{"compound": "zinc-blende GaAs", "space_group": "F-43m", "system": "C on As's site next to interstitial H, charge 0, C3v symmetry, local vibrational mode: the 3rd highest of 4, 2-fold degenerate", "method": "HSE06 at r²SCAN's lattice", "harmonic wavenumber for a supercell of 64 lattice sites with single-k-point sampling [cm-1]": 569}
{"compound": "B- and P-doped silica glass with B:P:Si = 3:2:14 (simulated as Si28B6P4O75)", "system": "reaction P=O + H2O → P(OH)-OH of one molecule with one P=O bond, at one 1.45 Å bond picked as typical, with the attacked P bonded to O at 1.45, O at 1.57, O at 1.57 and O at 1.58 Å, and the double bond's O to P at 1.45 Å, the 1st of 2 such", "method": "rev-vdW-DF2 on r²SCAN+rVV10 geometries", "remark": "not checked against measurements; the glass is a bond-switching model; other bonds change too", "encounter complex energy relative to the infinitely separated molecule and glass [eV]": -0.49}
{"compound": "*HCHO → *CH2 + *O over W(110)", "method": "rev-vdW-DF2", "transition-state C–O bond length for the bond being broken [Å]": 1.86, "imaginary frequency of the transition state (magnitude, rigid slab) [cm-1]": 493, "total net Bader charge of the adsorbed species in the TS geometry [e]": -1.28, "ZPE correction to the forward barrier [eV]": -0.06}
{"compound": "interstitial O atom in the vicinity of the a-Al2O3/a-InGa3Zn2O8 interface", "system": "0.9 Å into the amorphous InGa3Zn2O8 from interface 2, bonded to 1 Al + 1 Ga + 1 O at charge +2, bonded to 1 Ga + 1 In + 1 Zn at charge -2", "method": "DFT-HSE06", "remark": "one site in one model; the defect moves or rebonds away from this site; its depth differs with its charge", "total spin magnetic moment (q = -2) [Bohr magnetons]": 0.00, "distance from the O atom to its nearest bonded neighbor, Ga, in the -2 charge state [Å]": 1.805, "net atomic charge on the O atom from IAO population analysis, charge state -2 [e]": -0.92}